Task: estimate the PBEsol result for ordered Mg0.5Cd0.5Te (I-42d, No. 122).
Answer: a-axis length 6.460 Å, unit-cell parameter c 12.96 Å, D_calc 4.815 g/cm³, mean nearest-neighbour (NN) spacing 2.793 Å and average distance between Te and its 4 nearest neighbours 2.800 Å

Task: estimate the PBEsol result for Sr2ScNbO6 (P4/mmm, No. 123).
Answer: a-axis length 4.027 Å, unit-cell parameter c 8.094 Å, D_calc 5.175 g/cm³, mean nearest-neighbour (NN) spacing 2.124 Å and average distance between Nb and its 6 nearest neighbours 1.984 Å

Task: estimate the PBE result for aluminum at the iron position in FeCoSi4 (R-3m, No. 166) (1 in 4).
Answer: a-axis length 3.839 Å, unit-cell parameter c 18.82 Å, doped-site bond distance d_avg, averaged over the 8 nearest neighbours 2.521 Å and volumetric strain based on volume per atom 3.318 %

Task: estimate the PBEsol result for TaW2Mo (Cmm2, No. 35).
Answer: a-axis length 3.171 Å, unit-cell parameter b 4.514 Å, unit-cell parameter c 8.956 Å, D_calc 16.70 g/cm³, mean nearest-neighbour (NN) spacing 2.718 Å and closest atom–atom distance 2.700 Å

Q: What does PBEsol give for ZrTaC2 (R-3m, No. 166)?
A: The a-axis length is 3.211 Å, the unit-cell parameter c is 15.81 Å, the D_calc is 10.45 g/cm³, the mean nearest-neighbour (NN) spacing is 2.254 Å and the closest atom–atom distance is 2.233 Å.

Q: What does PBEsol give for germanium at the gallium position in ordered Ga0.5Al0.5P0.25As0.75 (P-4m2, No. 115) (under +0.5% of biaxial strain in the (001) plane (on the ordered crystal's own axes), 1 in 8)?
A: The a-axis length is 3.994 Å, the unit-cell parameter c is 11.18 Å, the doped-site bond distance d_avg, averaged over the 4 nearest neighbours is 2.500 Å and the volumetric strain based on volume per atom is 0.304 %.

Q: What does PBEsol give for a 2D sheet of ordered TiTe1.5S0.5?
A: The a-axis length is 3.391 Å, the unit-cell parameter b is 6.269 Å, the mean nearest-neighbour (NN) spacing is 2.573 Å, the distance between the outermost atomic planes is 3.802 Å and the average distance between Ti and its 6 nearest neighbours is 2.683 Å.

Q: What does PBE give for magnesium at the titanium position in TiNbGe4 (C2, No. 5) (1 in 5)?
A: The a-axis length is 3.746 Å, the unit-cell parameter b is 14.43 Å, the unit-cell parameter c is 3.755 Å, the doped-site bond distance d_avg, averaged over the 10 nearest neighbours is 2.848 Å and the volumetric strain based on volume per atom is 1.362 %.

Task: estimate the PBEsol result for sulfur at the chlorine position in LiCl (lithium chloride) (Immm, No. 71) (under +1.6% of biaxial strain in the (110) plane, 1 in 16).
Answer: a-axis length 3.592 Å, unit-cell parameter b 3.636 Å, unit-cell parameter c 5.142 Å, doped-site bond distance d_avg, averaged over the 6 nearest neighbours 2.578 Å and volumetric strain based on volume per atom 1.168 %

Q: What does PBEsol give for gallium at the germanium position in ordered Ge0.125Si0.875 (Amm2, No. 38) (1 in 4)?
A: The a-axis length is 3.848 Å, the unit-cell parameter b is 7.753 Å, the unit-cell parameter c is 10.98 Å, the doped-site bond distance d_avg, averaged over the 4 nearest neighbours is 2.410 Å and the volumetric strain based on volume per atom is 0.172 %.

Task: estimate the PBE result for WSiO4 (I-4m2, No. 119).
Answer: a-axis length 6.312 Å and unit-cell parameter c 5.297 Å

Q: What does PBE+D3(BJ) give for ordered Hf0.5Zr0.5SeTe (Pm, No. 6)?
A: The a-axis length is 6.359 Å, the unit-cell parameter b is 3.795 Å and the unit-cell parameter c is 6.585 Å.

Task: estimate the PBEsol result for silicon at the gallium position (site 2 of 3) in Ga3AsP2 (P21, No. 4) (1 in 12).
Answer: a-axis length 3.953 Å, unit-cell parameter b 6.339 Å, unit-cell parameter c 10.15 Å, doped-site bond distance d_avg, averaged over the 4 nearest neighbours 2.315 Å and volumetric strain based on volume per atom -0.473 %

Q: What does rev-vdW-DF2 give for manganese at the nickel position in Ni2SbTe2 (P63/mmc, No. 194) (8.33% Mn)?
A: The a-axis length is 3.927 Å, the unit-cell parameter c is 15.78 Å, the doped-site bond distance d_avg, averaged over the 7 nearest neighbours is 2.656 Å and the volumetric strain based on volume per atom is 1.036 %.

Experiment gives Li3As (hexagonal, P63/mmc) a density of 2.42 g/cm³ (calculated from crystal structure).
Task: estimate the PBEsol result for Li3As (trilithium arsenide) (Pm-3m, No. 221).
Answer: a-axis length 3.934 Å, D_calc 2.612 g/cm³, mean nearest-neighbour (NN) spacing 2.782 Å and closest atom–atom distance 2.782 Å

Q: What does PBE+D3(BJ) give for antimony at the sulfur position (site 1 of 4) in TaMo3S8 (Imm2, No. 44) (6.25% Sb)?
A: The a-axis length is 3.204 Å, the unit-cell parameter b is 23.95 Å, the unit-cell parameter c is 5.559 Å, the doped-site bond distance d_avg, averaged over the 3 nearest neighbours is 2.761 Å and the volumetric strain based on volume per atom is 1.133 %.

Q: What does PBEsol give for CoCu (C2/m, No. 12)?
A: The a-axis length is 8.180 Å, the unit-cell parameter b is 2.458 Å, the unit-cell parameter c is 4.377 Å, the D_calc is 9.365 g/cm³, the mean nearest-neighbour (NN) spacing is 2.409 Å and the β (conventional cell) is 99.26 degrees.

Q: What does PBEsol give for chromium at the manganese position in MgMnS3 (R-3, No. 148) (1 in 6)?
A: The a-axis length is 6.071 Å, the unit-cell parameter c is 16.52 Å, the doped-site bond distance d_avg, averaged over the 6 nearest neighbours is 2.325 Å and the volumetric strain based on volume per atom is 0.087 %.

Task: estimate the r2SCAN result for TiNb2MoSi8 (C222, No. 21).
Answer: a-axis length 8.349 Å, unit-cell parameter b 8.608 Å and unit-cell parameter c 4.727 Å

Task: estimate the PBE result for TaRuN (P4/nmm, No. 129).
Answer: a-axis length 3.024 Å and unit-cell parameter c 7.980 Å

Q: What does PBE give for C substituting for N (site 4 of 4) in In2GaAlN4 (Pm) (1 in 16)?
A: The a-axis length is 5.493 Å, the unit-cell parameter b is 3.357 Å, the unit-cell parameter c is 5.864 Å, the doped-site bond distance d_avg, averaged over the 4 nearest neighbours is 2.101 Å and the volumetric strain based on volume per atom is 0.622 %.

Q: What does PBEsol give for ordered In0.5Al0.5N (I-42d, No. 122)?
A: The a-axis length is 4.700 Å and the unit-cell parameter c is 9.207 Å.

Q: What does PBEsol give for SrPbTi2O6 (P4mm, No. 99)?
A: The a-axis length is 5.513 Å and the unit-cell parameter c is 3.989 Å.

Task: estimate the PBEsol result for ordered InP0.25As0.75 (Pmm2, No. 25).
Answer: a-axis length 4.264 Å, unit-cell parameter b 8.536 Å and unit-cell parameter c 6.044 Å